{"formula": "H3PO4 + SiF(OH)3 → HF + Si(OH)3(OP(O)(OH)2) in aqueous solution", "case": "undissociated species, c = 1 mol/L, pure H2O as implicit solvent only", "xc": "PBE0-D3(BJ)/SMD//B3LYP-D4", "remark": "checked against only a few measurements; the continuum hydrates HF too weakly", "free-energy change ΔG from reactants to products at 25 °C [kJ mol⁻¹]": 39.8}
{"formula": "aqueous reaction H2O + Al(OH)2(OAl(OH)2(H2O))(H2O) → Al(OH)3(H2O) + Al(OH)3(H2O)", "case": "undissociated species, c = 1 mol/L, pure H2O as implicit solvent only", "xc": "PBE0-D3(BJ)/SMD//B3LYP-D4", "remark": "checked against only a few measurements", "free-energy change ΔG from reactants to products at 25 °C [kJ mol⁻¹]": 43.2}
{"formula": "transformation of HF plus Si(NH2)(OSiH3)3 into SiF(NH2)(OSiH3)2 plus SiH3(OH) under aqueous conditions", "case": "undissociated species, c = 1 mol/L, pure H2O as implicit solvent only", "xc": "ωB97M-V/SMD//B3LYP-D4", "remark": "checked against only a few measurements; the continuum hydrates HF too weakly", "free-energy change ΔG from reactants to products at 25 °C [kJ mol⁻¹]": -33.0, "reaction energy (electronic, no ZPE or thermal corrections) [kJ mol⁻¹]": -24.6}
{"formula": "aqueous reaction H2SO4 + Zn(OH)(OZn(OH)(H2O)2)(H2O)2 → Zn(OH)(OS(O)2(OH))(H2O)2 + Zn(OH)2(H2O)2", "case": "undissociated species, c = 1 mol/L, pure H2O as implicit solvent only", "xc": "ωB97M-V/SMD//B3LYP-D4", "remark": "checked against only a few measurements", "free-energy change ΔG from reactants to products at 25 °C [kJ mol⁻¹]": -82.1, "reaction energy (electronic, no ZPE or thermal corrections) [kJ mol⁻¹]": -77.8}